Mg4Rh5Zn (space group P4/mmm) was studied in r2SCAN+SOC (remark: doubtful: it includes the strain energy of another functional's geometry), where its formation energy equals -0.45 eV/atom. The Sb_Te defect in a sheet of ZrTeS₄ (1 in 6) was studied in HLE16, where its WF equals 7.54 eV. Within PET-OMAD-S (machine-learned potential), monoclinic RuRh₂Pt₆ (space group No. 12) (remark: without LO-TO splitting) is found to have a highest Γ-point phonon frequency of 206 cm-1. As substituting for Te (3-fold site) in rhombohedral Bi2Te3 (space group R-3m) (1 in 21) was studied in HSE06+D3(BJ), where its energy of substitution equals 1.13 eV. The Cd_Au defect in tetragonal AuCuIn₂Te₄ (space group No. 82) (1 in 5) was studied in PBEsol (remark: doubtful), where its energy of substitution equals -0.27 eV. Within r2SCAN+rVV10, tetragonal Cu₃AsSe₄ (space group No. 121) is found to have a N(E) within ~0.4 eV of E_F of 0.347 states/eV per atom. tetragonal FeCoPd₂P₂ (space group No. 115) was studied in PBEsol, where its average volume per atom equals 12.2 A^3/atom. Within r2SCAN, the Re_Pt defect (4-fold site) in trigonal diplatinum silicide (space group No. 157) (1 in 18) is found to have a N(E) within ~0.4 eV of E_F of 0.294 states/eV per atom. Within optPBE-vdW, 1T-hafnium ditelluride is found to have a N(E) within ~0.4 eV of E_F of 0.257 states/eV per atom. Within r2SCAN, the (100) surface of BaY2NiO5 (space group Immm) (7.5 Å film) (remark: not the ground state) is found to have a highest spin magnetic moment among all atomic sites of 1.626 Bohr magnetons. The (10-10) surface of Sc4AgIn2Ga (space group R-3m) (5.6 Å film) was studied in HSE06, where its WF equals 3.66 eV. Within r2SCAN+D4, the Va_P⁰ defect (site 3 of 4) in triclinic InGa₆P₇ (space group No. 1) (28-atom cell, from the pure elements) is found to have an E_f of 4.03 eV. the tetragonal Y₂Sc₂Ge₂N (100) surface (space group No. 139) (6.4 Å film) was studied in LDA (remark: doubtful: it includes the strain energy of another functional's geometry), where its specific surface energy equals 1.73 J m⁻². The B_C defect in trigonal Ti₃ZnCN (space group No. 164) (1 in 8) was studied in r2SCAN, where its unit-cell parameter a equals 3.055 Å, its c lattice constant equals 18.23 Å, its mean distance between the dopant and its 6 nearest neighbours equals 2.168 Å and its per-atom volume change ΔV/V_0 equals 0.576 %. Within HSE06, monoclinic Zn₃Hg₂Se₂Te₃ (space group No. 8) is found to have a ρ_calc of 6.514 g/cm^3, a mean nearest-neighbour (NN) spacing of 2.585 Å, a unit-cell parameter a of 14.37 Å, a cell length b of 4.353 Å, a c lattice constant of 10.61 Å and a β angle of the conventional unit cell of 119.1 degrees. The Au_Zn defect (site 2 of 2) in rhombohedral Rh₃Zn (space group No. 166) (1 in 9) was studied in vdW-DF2, where its N(E) within ~0.4 eV of E_F equals 1.199 states/eV per atom.